{"compound": "mixed H/Cl-terminated Si(100)-(2×1), made from the one-H-per-dimer-atom surface by replacing 6.8 H per nm² with Cl", "system": "removal of one surface atom as SiCl4(g), periodic surface cell, 1.18 nm² in area", "method": "r²SCAN+rVV10", "remark": "not checked against measurements; an upper bound", "ΔE_rem (minimum over sites found, any ligands supplied by the surface) [eV]": 5.92}
{"compound": "Al(100) + 6.3 Cl/nm² (adsorbed on the bare surface)", "system": "removal of one surface atom as AlCl2(g), periodic surface cell, 1.27 nm² in area", "method": "rev-vdW-DF2//r²SCAN+rVV10", "remark": "not checked against measurements; a rebuilt layer, which a real surface needn't reach; an upper bound", "ΔE_rem (minimum over sites found, any ligands supplied by the surface) [eV]": 2.44}